Calculated properties

At the G0W0@ωB97X-D3(BJ)//ωB97X-D3(BJ) level, gaseous BCl(OEt) (name: chloro(ethoxo)boron) (remark: not checked against measurements) shows a binding energy of occupied level 7 counted down from the HOMO, degenerate levels counted once of 13.0 eV, a binding energy of occupied level 8 counted down from the HOMO, degenerate levels counted once of 14.2 eV, a binding energy of occupied level 9 counted down from the HOMO, degenerate levels counted once of 14.7 eV, a binding energy of occupied level 10 counted down from the HOMO, degenerate levels counted once of 14.9 eV, a binding energy of occupied level 11 counted down from the HOMO, degenerate levels counted once of 15.3 eV and a binding energy of occupied level 12 counted down from the HOMO, degenerate levels counted once of 15.7 eV.
At the G0W0@ωB97X-D3(BJ)//ωB97X-D3(BJ) level, gaseous PdF3 (name: palladium trifluoride) (remark: not checked against measurements) shows a binding energy of occupied level 7 counted down from the HOMO, degenerate levels counted once of 15.3 eV, a binding energy of occupied level 8 counted down from the HOMO, degenerate levels counted once of 15.5 eV, a binding energy of occupied level 9 counted down from the HOMO, degenerate levels counted once of 15.7 eV, a binding energy of occupied level 10 counted down from the HOMO, degenerate levels counted once of 15.9 eV, a binding energy of occupied level 11 counted down from the HOMO, degenerate levels counted once of 16.4 eV and a binding energy of occupied level 12 counted down from the HOMO, degenerate levels counted once of 17.3 eV.
At the G0W0@ωB97X-D3(BJ)//ωB97X-D3(BJ) level, gaseous TiMeCl2 (name: dichloro(methyl)titanium) (remark: not checked against measurements) shows a binding energy of occupied level 7 counted down from the HOMO, degenerate levels counted once of 12.7 eV, a binding energy of occupied level 8 counted down from the HOMO, degenerate levels counted once of 13.3 eV, a binding energy of occupied level 9 counted down from the HOMO, degenerate levels counted once of 13.4 eV, a binding energy of occupied level 10 counted down from the HOMO, degenerate levels counted once of 14.5 eV, a binding energy of occupied level 11 counted down from the HOMO, degenerate levels counted once of 22.2 eV and a binding energy of occupied level 12 counted down from the HOMO, degenerate levels counted once of 24.4 eV.
At the G0W0@ωB97X-D3(BJ)//ωB97X-D3(BJ) level, gaseous W(NtBu)(NMe2) (name: (tert-butylimido)(dimethylamido)tungsten) (remark: not checked against measurements; a ground state's spin is unsure) shows a binding energy of occupied level 7 counted down from the HOMO, degenerate levels counted once of 9.1 eV, a binding energy of occupied level 8 counted down from the HOMO, degenerate levels counted once of 9.5 eV, a binding energy of occupied level 9 counted down from the HOMO, degenerate levels counted once of 9.8 eV, a binding energy of occupied level 10 counted down from the HOMO, degenerate levels counted once of 11.4 eV, a binding energy of occupied level 11 counted down from the HOMO, degenerate levels counted once of 11.9 eV and a binding energy of occupied level 12 counted down from the HOMO, degenerate levels counted once of 11.9 eV.
At the G0W0@ωB97X-D3(BJ)//ωB97X-D3(BJ) level, gaseous ZrEt (name: ethylzirconium) (remark: not checked against measurements; a ground state's spin is unsure) shows a binding energy of occupied level 7 counted down from the HOMO, degenerate levels counted once of 14.5 eV, a binding energy of occupied level 8 counted down from the HOMO, degenerate levels counted once of 15.2 eV, a binding energy of occupied level 9 counted down from the HOMO, degenerate levels counted once of 19.9 eV, a binding energy of occupied level 10 counted down from the HOMO, degenerate levels counted once of 23.8 eV, a binding energy of occupied level 11 counted down from the HOMO, degenerate levels counted once of 36.8 eV and a binding energy of occupied level 12 counted down from the HOMO, degenerate levels counted once of 37.7 eV.
At the G0W0@ωB97X-D3(BJ)//ωB97X-D3(BJ) level, gaseous GeMe3(Me-amd) (name: (N,N'-dimethylacetamidinato)trimethylgermane) shows a binding energy of occupied level 7 counted down from the HOMO, degenerate levels counted once of 13.5 eV, a binding energy of occupied level 8 counted down from the HOMO, degenerate levels counted once of 13.7 eV, a binding energy of occupied level 9 counted down from the HOMO, degenerate levels counted once of 14.0 eV, a binding energy of occupied level 10 counted down from the HOMO, degenerate levels counted once of 14.0 eV, a binding energy of occupied level 11 counted down from the HOMO, degenerate levels counted once of 14.6 eV and a binding energy of occupied level 12 counted down from the HOMO, degenerate levels counted once of 15.1 eV.
At the G0W0@ωB97X-D3(BJ)//ωB97X-D3(BJ) level, gaseous RuH3 (name: ruthenium trihydride) (remark: not checked against measurements) shows a binding energy of occupied level 7 counted down from the HOMO, degenerate levels counted once of 12.1 eV.
According to G0W0@ωB97X-D3(BJ)//ωB97X-D3(BJ), gaseous S(OEt)2 (name: diethoxosulfur) has a binding energy of occupied level 7 counted down from the HOMO, degenerate levels counted once of 14.6 eV, a binding energy of occupied level 8 counted down from the HOMO, degenerate levels counted once of 15.2 eV, a binding energy of occupied level 9 counted down from the HOMO, degenerate levels counted once of 15.3 eV, a binding energy of occupied level 10 counted down from the HOMO, degenerate levels counted once of 16.3 eV, a binding energy of occupied level 11 counted down from the HOMO, degenerate levels counted once of 16.8 eV and a binding energy of occupied level 12 counted down from the HOMO, degenerate levels counted once of 17.5 eV.